NiRhMg₄ (No. 123); r2SCAN-L; formation enthalpy: -0.26 eV/atom
Ag2B (P63/mmc); AM05; formation enthalpy: 0.70 eV/atom
LaCo2Ga2B (P4/mmm); LDA (remark: doubtful: it includes the strain energy of another functional's geometry); formation enthalpy: -0.49 eV/atom
CuV₅ (No. 65); r2SCAN+SOC; formation enthalpy: 0.07 eV/atom
SnZn4S5 (Imm2); PBEsol; formation enthalpy: -0.66 eV/atom
AgLi₃SrBa₃As₄ (No. 8); MS1 (remark: doubtful: it includes the strain energy of another functional's geometry); formation enthalpy: -1.02 eV/atom
HgB2C8N8 (P-3m1); rev-vdW-DF2; formation enthalpy: 0.33 eV/atom
ScBiSe3 (P21/m); LDA; formation enthalpy: -1.01 eV/atom
Re₃N (No. 187); optB88-vdW; formation enthalpy: -0.17 eV/atom
SrPd2Sn2 (C2/m); PBEsol; formation enthalpy: -0.73 eV/atom
SnAl₃Ca₂Ge₄ (No. 8); r2SCAN; formation enthalpy: -0.37 eV/atom
Al₂Ga₂InP₅ (No. 8); PBEsol; formation enthalpy: -0.43 eV/atom
Cu₂Zr₃Hf (No. 99); r2SCAN+D3(BJ)-ATM; formation enthalpy: -0.14 eV/atom
YAu5 (P4/mmm); r2SCAN-L; formation enthalpy: -0.41 eV/atom
InCuSrS₃ (No. 63); r2SCAN; formation enthalpy: -1.19 eV/atom
PbSnCu₄Se₆ (No. 8); HSE06; formation enthalpy: -0.34 eV/atom
ZnRuLaB₂ (No. 119); r2SCAN+rVV10; formation enthalpy: -0.20 eV/atom
ZnY₂GeN₄ (No. 82); PBEsol; formation enthalpy: -0.83 eV/atom
HgZnSe₂ (No. 156); SOGGA11; formation enthalpy: -0.39 eV/atom
W₂GaCuO₈ (No. 15); HSE06; formation enthalpy: -1.84 eV/atom
AuIrHf₄ (No. 123); TM; formation enthalpy: -0.53 eV/atom
Mg₂Si₂PAs₃ (No. 5); r2SCAN; formation enthalpy: -0.45 eV/atom
Na₂BeI₃Br (No. 8); LDA (remark: doubtful: it includes the strain energy of another functional's geometry); formation enthalpy: -1.31 eV/atom
KNaMg2As2 (P4mm); optB88-vdW; formation enthalpy: -0.77 eV/atom
Ti2FeIr2NiAl2 (P-4m2); r2SCAN; formation enthalpy: -0.83 eV/atom
BiSbOSe₂ (No. 36); SevenNet-l3i5 (machine-learned potential); formation enthalpy: -0.56 eV/atom
Mg3Zn3S4Te2 (P3m1); LDA (remark: doubtful: the cell isn't fully relaxed); formation enthalpy: -0.86 eV/atom
Nb₃C₂P (No. 194); r2SCAN; formation enthalpy: -0.80 eV/atom
AgCu₃Tl₄S₄ (No. 121); rVV10; formation enthalpy: -0.27 eV/atom
ScCaTeSe (No. 160); HSE06 (remark: doubtful: it includes the strain energy of another functional's geometry); formation enthalpy: -1.71 eV/atom
Ti3Ru3IrRh2Al3 (Imm2); PBEsol; formation enthalpy: -0.96 eV/atom
Ga2Al3P3Bi2 (Imm2); mBEEF; formation enthalpy: -0.28 eV/atom